DFT results

TlCl$_3$ [No. 12]; r2SCAN+rVV10; monolayer thickness excluding van der Waals radii: 2.98 Å; relaxation strain of the exfoliated layer: 0.0 %; stacking period per layer in the parent crystal: 5.92 Å; shortest interlayer contact: 3.63 Å